crystal	space group	case	functional	formation energy [eV per atom]	experimental value
Ba2ZrTiO6	Fm-3m	-	r²SCAN	-3.5	-
B1 cadmium(II) selenide	-	NSP calculation	r2SCAN+rVV10	-0.7	CdSe (hexagonal, P63mc): formation enthalpy -144.8 kJ/mol (298 K)